Calculations on interstitial H near the interface of SiO2 on the polar faces of 4H-SiC (4.6 Å into the 4H-SiC from interface 1, the Si face, (0001), of 4H-SiC against SiO2, bonded to 1 C + 1 Si at charge +1, bonded to 3 Si at charge -1) with r²SCAN (remark: one site in one model; a metastable level in HSE06; the same calculation in HSE06 missed its lab check) yield a transition level above valence band of 4H-SiC (+1/0) of 1.84 eV.